Compound, Space group, Method, V/N [Å³/atom]
RbCsSc2S4, P-6m2, PBEsol, 24
ordered Ge0.5Si0.5TiSb, "P-4m2, tetragonal", r2SCAN+D3(BJ), 18
MoZn3, Pmm2, r2SCAN+rVV10, 14
ordered Hg0.125Zn0.875S0.875Se0.125, "P3m1, trigonal", Hartree-Fock, 23